DFT results

bare Ru(0001), reaction Ru(tmm)(CO)3 → C7H5O3Ru* + H* (by C-H scission; Ru(tmm)(CO)3 = tricarbonyl(trimethylenemethane)ruthenium) at a full inhibitor layer of ethanol (bound by EtOH → C2H5O* + ½ H2; 5.7 per nm²), 1.57 nm² cell by rev-vdW-DF2//r²SCAN+rVV10 (remark: not checked against measurements; the inhibitors move aside, over an unknown barrier) -> reaction energy (from the separated reactants to the adsorbed products) 0.45 eV